Relaxed structures from a DFT study of interstitial Ga near the interface of amorphous HfO2 on amorphous InGaZn4O7

They can include metastable forms and reference structures, such as a clean host or a free molecule. Learned potentials proposed many of the starting structures, and made any amorphous part.

A periodic cell (Ga12Hf40In11O157Zn44, charge +2, net moment 1 μB), relaxed in HSE06:
264
Lattice="11 0 0 0 11 0 0 0 26.5684" pbc="T T T"
Ga 10.103 0.722 0.014
O 4.43 8.6 0.097
O 0.005 7.172 0.469
O 2.977 6.443 0.624
O 9.746 10.056 0.789
In 1.426 2.554 0.861
O 6.777 8.963 0.963
Zn 7.277 7.088 1.06
O 6.15 5.518 1.262
Zn 5.838 1.817 1.441
O 1.218 4.534 1.448
O 1.947 9.884 1.413
Zn 2.982 8.301 1.466
O 5.16 10.971 1.505
O 10.54 1.733 1.597
In 7.867 10.519 1.731
Zn 4.418 5.93 1.991
Zn 10.091 6.939 2.056
Zn 0.223 9.779 2.062
Zn 3.317 0.084 2.168
O 7.685 1.481 2.361
O 2.461 1.829 2.513
O 5.233 3.294 2.501
Zn 5.517 9.122 2.569
Ga 9.202 2.43 2.727
O 8.799 4.186 2.728
Zn 6.808 4.373 2.724
O 8.386 7.105 2.724
O 4.268 7.742 2.883
Zn 1.5 5.15 3.224
O 3.44 5.414 3.632
O 0.101 6.45 3.671
O 6.996 9.95 3.652
Zn 0.966 1.9 3.811
In 3.702 3.213 3.805
O 10.456 9.328 3.764
O 3.962 10.566 3.994
In 8.844 5.706 4.271
Zn 5.729 0.275 4.419
O 10.038 1.898 4.362
O 1.714 3.571 4.472
O 2.183 8.357 4.533
O 6.92 4.903 4.643
Ga 3.599 7.031 4.636
Ga 0.388 7.969 4.697
Zn 8.043 8.887 4.844
Zn 10.182 10.982 4.8
O 5.002 2.082 5.042
O 1.278 0.323 5.131
Ga 2.723 10.025 5.181
Zn 6.366 3.351 5.577
O 8.2 7.224 5.713
O 5.024 7.418 5.72
Zn 0.995 4.754 5.935
O 9.979 4.984 5.891
Zn 9.582 3.063 6.118
O 8.877 10.341 6.07
Zn 6.417 6.134 6.197
O 2.365 6.129 6.26
O 6.005 10.847 6.387
O 0.025 7.947 6.483
Ga 1.195 1.388 6.684
O 7.808 2.38 6.65
Zn 4.677 1.322 6.798
Zn 5.307 8.997 6.806
Ga 7.688 0.503 6.936
O 0.46 3.037 6.912
O 5.292 4.495 6.933
O 3.269 9.501 6.891
O 2.851 1.133 7.419
In 9.423 6.609 7.369
Zn 10.309 9.568 7.422
Zn 3.639 5.301 7.524
Zn 1.977 7.687 7.543
O 10.995 0.402 7.673
O 7.569 5.56 7.989
O 6.329 8.364 8.381
O 5.231 2.03 8.525
In 6.505 3.712 8.502
Ga 2.646 10.474 8.483
O 7.704 0.276 8.737
Zn 0.61 3.91 8.737
O 10.66 5.598 8.736
O 9.396 8.404 8.741
O 1.332 9.167 8.733
O 2.579 4.165 8.915
O 3.438 6.936 8.878
Zn 3.297 2.372 9.226
Ga 0.205 0.949 9.436
Zn 4.624 8.365 9.498
Zn 5.734 0.53 9.617
O 4.158 10.258 9.609
In 6.726 6.488 9.652
O 2.006 0.787 9.819
O 10.659 2.617 9.827
In 7.716 9.366 9.791
O 5.323 4.928 10.058
In 10.932 8.965 10.327
Zn 8.249 1.391 10.415
O 7.342 3.151 10.434
O 10.093 10.886 10.375
In 3.269 5.536 10.466
Ga 10.277 5.947 10.474
O 8.427 6.142 10.887
O 6.046 8.019 10.884
O 4.044 2.106 11.051
O 0.544 7.143 11.05
O 6.911 10.998 11.08
Zn 5.547 3.358 11.388
In 3.309 0.015 11.538
O 8.934 8.879 11.486
Zn 8.423 4.293 11.643
O 10.418 4.583 11.725
Zn 10.762 2.651 11.783
O 1.581 9.825 11.915
O 2.285 4.626 12.096
O 3.702 6.92 12.098
Zn 2.056 7.98 12.162
Zn 9.39 10.648 12.226
O 9.072 1.627 12.282
Zn 2.736 2.703 12.419
Zn 8.283 7.408 12.545
Ga 5.147 7.98 12.585
O 4.688 9.771 12.59
Zn 6.356 10.805 12.922
O 1.011 1.867 13.003
Zn 0.568 5.466 13.073
O 5.139 4.031 13.183
O 6.524 7.047 13.428
O 3.704 0.979 13.464
O 8.185 4.128 13.576
Zn 3.493 5.159 13.61
Zn 1.025 10.91 13.693
O 6.532 1.635 13.768
Ga 8.256 2.295 13.84
O 1.373 7.158 13.769
O 9.535 6.692 13.884
O 10.194 10.014 13.865
Zn 6.489 5.103 13.98
Zn 10.729 8.159 14.296
O 7.15 9.611 14.269
O 2.963 3.245 14.427
Zn 4.062 10.299 14.602
Hf 4.806 2.261 14.67
O 10.943 4.305 14.655
O 4.497 8.238 14.721
O 2.164 9.782 14.898
Hf 1.147 2.735 15.001
O 9.281 1.55 15.168
Hf 9.283 5.286 15.337
Hf 8.722 10.365 15.345
O 3.102 5.805 15.434
Hf 2.555 7.757 15.396
Hf 6.5 7.862 15.497
O 0.946 0.916 15.643
O 7.271 5.919 15.617
O 4.765 0.716 16.017
O 5.133 3.802 16.031
O 0.621 8.001 16.138
O 8.456 8.375 16.086
O 8.212 3.798 16.254
O 7.527 0.49 16.539
O 10.209 10.046 16.617
O 1.857 3.35 16.838
Hf 1.278 10.301 16.854
O 5.375 6.561 17.003
O 5.863 9.111 16.984
Hf 3.418 4.666 17.084
O 9.815 6.05 17.141
Hf 8.747 2.083 17.195
O 2.876 8.766 17.189
Hf 6.604 4.726 17.357
Hf 10.052 8.069 17.405
Hf 5.845 0.071 17.637
O 1.941 0.689 18.099
O 10.266 3.519 18.066
Hf 4.47 7.939 18.146
O 10.152 1.054 18.303
O 7.259 2.855 18.32
O 2.996 6.218 18.334
Hf 0.931 2.309 18.507
O 4.896 4.25 18.486
O 0.28 9.399 18.625
O 7.686 5.833 18.77
O 8.741 8.657 18.904
O 7.5 0.257 18.992
O 4.736 9.874 18.951
O 5.112 1.477 19.211
Hf 9.562 5.086 19.175
O 2.327 3.766 19.276
O 0.356 6.85 19.381
Hf 9.373 10.597 19.524
O 5.638 7.417 19.794
Hf 4.207 3.208 20.061
Hf 1.889 5.66 20.075
Hf 7.67 7.625 20.228
Hf 7.208 1.949 20.261
Hf 1.058 8.728 20.319
O 8.631 3.619 20.391
O 0.634 1.979 20.525
Hf 4.368 10.944 20.545
O 2.41 10.263 20.564
O 10.939 4.643 20.737
O 2.757 7.573 20.657
O 8.981 1.087 20.839
O 9.028 6.393 20.905
O 10.895 10.325 21.036
O 5.921 3.367 21.11
O 3.669 5.053 21.134
O 3.338 1.63 21.169
O 8.368 9.495 21.289
O 6.175 0.485 21.419
Hf 10 2.695 21.548
Hf 4.714 7.357 21.606
Hf 1.594 0.672 21.793
O 4.735 9.405 21.882
O 10.989 7.972 22.05
O 6.735 7.924 22.118
O 1.454 5.91 22.289
Hf 10.287 5.863 22.389
O 5.738 5.843 22.639
O 7.914 2.495 22.713
Hf 6.635 9.979 22.652
Hf 9.875 9.874 22.791
Hf 6.624 4.06 22.913
O 10.883 1.192 22.95
O 1.94 3.353 23.009
O 1.643 9.727 23.033
Hf 3.185 4.789 23.105
O 10.363 3.875 23.211
O 3.61 7.189 23.335
O 8.329 5.48 23.389
Hf 1.605 7.698 23.377
O 8.281 10.874 23.548
O 4.735 3.474 23.645
O 8.876 8.245 23.725
O 2.354 1.01 23.775
Hf 7.122 7.055 24.057
O 5.751 0.574 24.231
Hf 0.72 2.547 24.361
O 0.02 6.716 24.44
O 6.116 8.876 24.481
Hf 7.621 1.476 24.606
Hf 4.064 1.885 24.828
O 10.737 9.755 24.762
Zn 9.189 4.142 24.858
O 2.532 5.626 24.855
O 7.297 3.582 24.953
Hf 1.863 10.405 24.997
O 5.633 6.11 25.223
O 2.167 8.376 25.223
O 9.494 1.865 25.307
Hf 3.941 7.141 25.462
Hf 9.886 8.071 25.498
O 3.688 0.008 25.716
O 2.459 2.893 25.657
O 0.017 4.067 25.694
O 8.225 7.032 25.888
O 0.845 0.928 25.974
Hf 5.595 10.164 26.062
Zn 5.964 4.376 26.223
O 7.343 0.336 26.322
O 5.231 2.543 26.29
Hf 1.148 5.631 26.326

A periodic cell (Ga12Hf40In11O157Zn44, net moment 1 μB), relaxed in HSE06:
264
Lattice="11 0 0 0 11 0 0 0 26.5684" pbc="T T T"
O 4.547 8.661 0.048
O 9.902 9.853 0.367
O 2.976 6.496 0.627
O 10.918 7.184 0.571
In 1.173 2.578 0.858
O 6.887 9.182 0.995
Zn 7.263 7.235 1.101
O 1.97 9.969 1.198
O 6.174 5.624 1.256
O 5.102 0.108 1.429
O 10.261 1.766 1.423
Zn 2.986 8.373 1.357
Zn 5.737 1.976 1.498
O 1.228 4.567 1.456
Zn 0.202 9.944 1.846
Zn 4.348 5.788 1.947
Zn 3.241 0.19 2.077
In 8.051 10.58 2.07
Zn 10.119 7.453 2.297
O 4.99 3.552 2.43
Zn 5.401 9.296 2.426
O 7.379 1.649 2.53
O 2.274 1.844 2.491
O 8.734 4.223 2.647
Ga 9.038 2.436 2.697
Zn 6.74 4.418 2.709
O 4.306 7.768 2.723
O 8.3 7.231 2.854
Zn 1.422 5.159 3.248
O 10.713 9.086 3.527
O 3.355 5.499 3.678
O 6.724 9.864 3.748
In 3.561 3.237 3.811
O 0.017 6.381 3.759
Zn 0.858 1.83 3.885
O 3.884 10.567 3.872
In 8.89 5.612 4.236
Zn 9.591 10.816 4.215
O 9.938 1.927 4.293
Zn 5.615 0.296 4.44
Ga 3.778 7.165 4.431
Zn 7.627 8.392 4.446
O 1.613 3.56 4.48
O 6.908 4.864 4.621
O 2.282 8.298 4.626
Ga 0.492 7.892 4.746
O 4.883 2.106 5.016
O 1.321 0.313 5.122
Ga 2.722 10.048 5.16
Zn 6.289 3.336 5.55
O 5.144 7.467 5.597
O 8.171 7.118 5.701
O 9.907 4.894 5.927
Zn 0.896 4.641 5.998
O 8.902 10.499 5.986
Zn 9.518 2.959 6.062
Zn 6.417 6.08 6.218
O 5.956 10.906 6.397
O 2.149 5.97 6.531
O 10.978 7.944 6.485
Ga 1.14 1.269 6.691
O 7.718 2.402 6.68
Zn 4.606 1.33 6.81
Zn 5.323 9.022 6.784
Ga 7.66 0.503 6.897
O 0.35 2.893 6.938
O 5.281 4.492 6.945
O 3.361 9.621 6.855
Zn 10.117 9.587 7.226
In 9.412 6.561 7.352
O 2.806 1.173 7.48
Zn 3.594 5.199 7.554
Zn 1.836 7.481 7.705
O 0.137 0.189 7.774
O 7.579 5.516 8.008
O 6.317 8.328 8.354
O 5.224 2.015 8.535
In 6.555 3.643 8.473
Ga 2.663 10.428 8.476
O 7.716 0.239 8.708
Zn 0.592 3.851 8.729
O 10.67 5.576 8.748
O 9.381 8.405 8.682
O 3.496 6.84 8.92
O 1.51 9.003 8.856
O 2.549 4.09 8.99
Zn 3.29 2.312 9.257
Ga 0.251 0.882 9.479
Zn 4.611 8.329 9.464
Zn 5.761 0.497 9.582
O 4.198 10.23 9.607
In 6.707 6.427 9.656
O 10.656 2.544 9.835
In 7.692 9.323 9.768
O 2.039 0.71 9.876
O 5.346 4.854 10.092
In 10.899 8.9 10.217
Zn 8.29 1.336 10.407
O 7.376 3.092 10.437
O 10.119 10.832 10.408
In 3.305 5.467 10.499
Ga 10.275 5.898 10.49
O 8.424 6.091 10.898
O 6.041 7.978 10.868
O 4.064 2.062 11.083
O 0.504 7.129 11.082
O 6.93 10.969 11.07
Zn 5.581 3.297 11.393
O 8.917 8.83 11.461
In 3.354 10.965 11.546
Zn 8.428 4.242 11.648
O 10.431 4.537 11.737
Zn 10.769 2.604 11.789
O 1.634 9.809 11.986
O 2.292 4.592 12.133
O 3.708 6.877 12.145
Zn 2.046 7.949 12.16
Zn 9.408 10.575 12.231
O 9.094 1.571 12.306
Zn 2.759 2.666 12.43
Zn 8.296 7.367 12.54
Ga 5.167 7.941 12.564
O 4.73 9.73 12.613
Zn 6.392 10.777 12.918
O 1.033 1.839 13.005
Zn 0.595 5.432 13.079
O 5.167 3.994 13.199
O 6.535 7.032 13.441
O 3.748 0.937 13.497
O 8.206 4.098 13.592
Zn 3.522 5.137 13.621
Zn 1.062 10.858 13.683
O 6.561 1.601 13.79
O 1.391 7.129 13.794
Ga 8.285 2.262 13.853
O 9.541 6.67 13.897
O 10.207 9.978 13.884
Zn 6.509 5.084 13.987
Zn 10.749 8.127 14.31
O 7.171 9.6 14.296
O 2.986 3.207 14.44
Zn 4.093 10.266 14.621
Hf 4.833 2.234 14.682
O 10.958 4.281 14.665
O 4.516 8.223 14.779
O 2.196 9.75 14.929
Hf 1.158 2.699 14.988
O 9.307 1.543 15.199
Hf 9.298 5.264 15.344
O 3.133 5.774 15.446
Hf 2.579 7.726 15.425
Hf 8.746 10.35 15.365
Hf 6.514 7.853 15.523
O 0.966 0.88 15.626
O 7.286 5.904 15.626
O 4.794 0.711 16.055
O 5.155 3.783 16.055
O 8.478 8.363 16.11
O 0.644 7.984 16.16
O 8.225 3.786 16.275
O 7.554 0.48 16.564
O 10.232 10.03 16.636
O 1.864 3.316 16.823
Hf 1.305 10.285 16.855
O 5.42 6.573 17.038
O 5.889 9.112 17.014
Hf 3.43 4.619 17.091
O 9.837 6.039 17.142
Hf 8.757 2.081 17.23
O 2.895 8.759 17.221
Hf 6.623 4.729 17.381
Hf 10.08 8.058 17.432
Hf 5.874 0.072 17.665
O 1.975 0.683 18.08
O 10.298 3.518 18.073
Hf 4.487 7.939 18.182
O 10.188 1.053 18.305
O 3.001 6.2 18.29
O 7.282 2.877 18.356
Hf 0.962 2.298 18.5
O 4.917 4.26 18.503
O 0.304 9.408 18.642
O 7.725 5.844 18.79
O 8.759 8.666 18.913
O 7.541 0.302 19.02
O 4.782 9.876 18.986
O 5.131 1.487 19.234
O 2.366 3.775 19.228
Hf 9.612 5.099 19.181
O 0.369 6.867 19.355
Hf 9.405 10.608 19.535
O 5.664 7.411 19.816
Hf 1.923 5.679 20.042
Hf 4.224 3.224 20.084
Hf 7.693 7.612 20.234
Hf 7.256 1.987 20.325
Hf 1.117 8.752 20.319
O 8.705 3.633 20.381
O 0.716 1.989 20.518
O 2.839 7.589 20.538
O 2.454 10.292 20.541
Hf 4.41 10.969 20.567
O 0.014 4.666 20.728
O 9.042 1.111 20.854
O 9.075 6.403 20.921
O 10.95 10.346 21.036
O 5.94 3.429 21.103
O 3.634 5.037 21.138
O 3.385 1.648 21.222
O 8.379 9.504 21.268
O 6.21 0.521 21.464
Hf 10.1 2.725 21.524
Hf 4.713 7.408 21.628
Hf 1.656 0.668 21.847
O 4.79 9.438 21.896
O 0.015 8.041 22.048
O 6.765 7.929 22.123
O 1.466 6.02 22.3
Hf 10.33 5.893 22.42
O 7.863 2.549 22.644
O 5.694 5.882 22.62
Hf 6.702 9.972 22.651
Hf 9.889 9.885 22.758
O 10.914 1.206 22.909
Hf 6.582 4.133 22.93
O 1.898 3.405 23.042
O 1.915 9.774 23.035
Hf 3.129 4.838 23.123
O 10.355 3.927 23.182
O 8.32 5.535 23.405
O 3.579 7.259 23.352
Hf 1.553 7.812 23.473
O 8.325 10.929 23.516
O 4.704 3.518 23.661
O 2.334 1.079 23.833
O 8.86 8.323 23.76
Hf 7.17 7.119 24.097
O 5.828 0.672 24.371
Hf 0.684 2.524 24.402
Hf 7.673 1.576 24.512
O 0.008 6.731 24.496
O 6.199 8.977 24.481
O 10.948 9.57 24.502
Hf 4.046 1.963 24.909
O 7.29 3.64 24.932
Zn 9.21 4.194 24.857
O 2.532 5.645 24.898
O 9.575 2.015 25.105
Hf 1.912 10.456 25.084
O 5.646 6.162 25.199
O 2.196 8.404 25.318
Hf 3.947 7.176 25.461
Hf 9.885 8.183 25.597
O 3.754 0.053 25.704
O 2.394 2.837 25.741
O 0.023 4.107 25.719
O 0.678 0.883 25.93
O 8.201 7.122 25.926
Hf 5.726 10.26 26.103
Zn 6.01 4.47 26.228
O 7.723 0.502 26.335
O 5.205 2.682 26.338
Hf 1.103 5.705 26.367
Ga 9.773 0.71 26.452
